Simulation summary

We ran HSE06 on tetragonal MnBeZn₂O₄ (I4̄2m) (at the lattice parameters of MgBeZn₂O₄) and found that its calculated band gap is 2.20 eV.

We ran HSE06 on IrPdSi (F-43m) and found that its calculated band gap is 0.00 eV.

We ran HSE06 on orthorhombic SnHg₂Cd₂S₅ (Imm2) and found that its calculated band gap is 0.90 eV.

We ran r2SCAN on Cr3B4 (Immm) and found that its calculated band gap is 0.00 eV. When it is measured, the band gap is 0 eV (metallic, no gap).

We ran HSE06 on hexagonal LaInSi (P6₃/mmc) and found that its calculated band gap is 0.00 eV.

When In2O3 (Pnma) is calculated with r2SCAN+D3(BJ)-ATM, the calculated band gap is 0.90 eV. Experiment gives In2O3 (Ia-3) a band gap of 2.8 eV (indirect).

When orthorhombic TaCo (Cmcm) is calculated with HSE06, the calculated band gap is 0.00 eV.

We ran MS-PBEl on Ca3Hg2P4 (C2/m) and found that its calculated band gap is 0.00 eV.

We ran HISS+SOC on tetragonal HfTiCu (P4/nmm) and found that its calculated band gap is 0.00 eV.

When orthorhombic Rb₂VCl₃F (Immm) (uniaxially strained by +1.6% along [001]) is calculated with mBEEF (remark: not the ground state), the calculated band gap is 1.40 eV.

We ran r2SCAN+SOC on tetragonal YCu₃Ge (P4mm) (at the lattice parameters of YPt₃Ge) and found that its calculated band gap is 0.00 eV.

When orthorhombic ordered Mg₀.₇₅Zn₀.₂₅O (Cmmm) ((001) in-plane biaxial strain of +2.4%) is calculated with GLLB-SC, the calculated band gap is 5.67 eV.

We ran BEEF-vdW on alpha-titanium tribromide (remark: doubtful: the gap is so narrow that the bands may be crossed or inverted) and found that its calculated band gap is 0.05 eV.

When tetragonal ordered Cd₀.₅Zn₀.₅S (P4̄m2) (uniaxially strained by +1.6% along [001]) is calculated with HSE06, the calculated band gap is 2.33 eV.

When ScGe2InSe5 (P3m1) (on the lattice of ScGe2BiSe5) is calculated with HSE06, the calculated band gap is 0.00 eV.

When orthorhombic LaBrI₂ (Cmcm) (+3% (010) biaxial strain, out-of-plane dimension fixed) is calculated with HSE06+D3, the calculated band gap is 3.56 eV.